formula, symmetry, system, functional, remark, result
half-Heusler TaCoSn, F-43m, "Co vacancy, in the growth that favours it most", r²SCAN with HSE06 band edges, -, "formation energy (charge +3, Fermi level at VBM) 0.68 eV; formation energy (charge +2, Fermi level at VBM) 0.89 eV; formation energy (charge +1, Fermi level at VBM) 1.20 eV; formation energy (charge 0, Fermi level at VBM) 2.71 eV"
NiSnF6, R-3, "(10-11) surface, ending in half a plane of Ni over F, from the bulk band edges", HSE06, -, E_vac − E_VBM 10.04 eV
Au1 La2, Pnma, "(101) slab, La-terminated, with Au beneath", r²SCAN, -, outward displacement of the outermost La atoms relative to the slab centre -0.34 angstrom
Dy1 In5 Rh1, P4/mmm, "(100) slab, DyRhIn2-terminated, with 3 In beneath and, on the other side, terminated by 3 In, with DyRhIn2 beneath", r²SCAN, -, average surface energy 0.96 J m-2; directionally averaged mean tensile surface stress f 1.8 N/m
S2 Sn1, R-3m, "samarium atom occupying a tin lattice site, site 6c at 0 0 0.44, in the growth that favours it most", r²SCAN+rVV10 with HSE06 band edges, further charges may be stable, "formation energy (charge 0, Fermi level at VBM) 2.40 eV; formation energy (charge -1, Fermi level at VBM) 3.08 eV"
θ-Al2O3, C2/m, F on O's site next to Hf on Al's site, HSE06, -, metastable (+2/+1) level relative to the valence band maximum 4.90 eV; metastable (+2/+1) level's depth below the conduction band minimum 1.67 eV; metastable (+1/0) level relative to the valence band maximum 4.77 eV; metastable donor ionization energy (+1/0) 1.80 eV
LaInS3, Pnma, "interstitial S, in the growth that favours it most", r²SCAN with HSE06 band edges, -, "formation energy (charge +2, Fermi level at VBM) 0.78 eV; formation energy (charge +1, Fermi level at VBM) 1.55 eV; formation energy (charge 0, Fermi level at VBM) 1.94 eV; formation energy (charge -2, Fermi level at VBM) 6.29 eV"
Au1 Ca1 Si2 Zn1, I-4m2, "(101) slab, Ca-terminated, with Au beneath", r²SCAN, -, vacuum work function 2.11 eV